DFT results

Ti3WRu4 (R-3m), neutral Ru vacancy (next to 7 Ti and 1 W), 32-atom cell / optPBE-vdW / D(E) averaged from about 0.4 eV below to about 0.4 eV above E$_F$ 0.922 states/eV per atom
ScS (P6$_3$/mmc, No. 194), substitutional Y impurity at the Sc site (YSc), 1 in 18 / r²SCAN-L / D(E) averaged from about 0.4 eV below to about 0.4 eV above E$_F$ 0.596 states/eV per atom
La$_3$GeN (C2/m, No. 12) / PBEsol / D(E) averaged from about 0.4 eV below to about 0.4 eV above E$_F$ 0.685 states/eV per atom
Ca$_2$CuO$_3$ (Immm, No. 71), substitutional Te impurity at the Ca site (TeCa), 1 in 10 / r²SCAN+SOC / D(E) averaged from about 0.4 eV below to about 0.4 eV above E$_F$ 0.219 states/eV per atom
Nb$_3$Ru$_3$GeSi$_2$ (P$\bar{6}$2m, No. 189) / LAK / D(E) averaged from about 0.4 eV below to about 0.4 eV above E$_F$ 0.619 states/eV per atom
MnFe$_2$Co$_3$Ni$_6$ (P2/m, No. 10), neutral Fe antisite on the Co site (FeCo) (next to 4 Co, 2 Fe, 2 Mn and 4 Ni), 24-atom cell / optB88-vdW / D(E) averaged from about 0.4 eV below to about 0.4 eV above E$_F$ 1.101 states/eV per atom / degree of spin polarisation around E$_F$ -7.36 % / M$_{tot}$ per cell 31.31 μ_B / maximum site-projected spin moment 2.683 μ_B
Ta2P (I4/mcm) / SCAN+rVV10 / D(E) averaged from about 0.4 eV below to about 0.4 eV above E$_F$ 0.576 states/eV per atom
CaY$_3$Ag$_4$ (P4/mmm, No. 123) / LDA / D(E) averaged from about 0.4 eV below to about 0.4 eV above E$_F$ 0.739 states/eV per atom
YCuBC (P4/nmm) / r²SCAN+rVV10 / D(E) averaged from about 0.4 eV below to about 0.4 eV above E$_F$ 0.260 states/eV per atom
Ir$_3$NiSi$_2$ (P$\bar{4}$m2, No. 115), substitutional Ge impurity at the Si site (GeSi), 1 in 8 / r²SCAN+SOC / D(E) averaged from about 0.4 eV below to about 0.4 eV above E$_F$ 0.592 states/eV per atom
hexagonal Sb$_{2}$Te, Sb-site Lu (site 1 of 3), site fraction 1/24 / optB88-vdW / D(E) averaged from about 0.4 eV below to about 0.4 eV above E$_F$ 0.256 states/eV per atom
rock-salt TaC, substitutional Sb impurity at the Ta site (SbTa), 1 in 27 / PBEsol / D(E) averaged from about 0.4 eV below to about 0.4 eV above E$_F$ 0.284 states/eV per atom